r²SCAN gives rhombohedral Mg4Ag3Sn (R-3m) a mean Bader charge (Mg) of 1.55 e, a mean Bader charge (Ag) of -1.48 e and a mean Bader charge (Sn) of -1.79 e.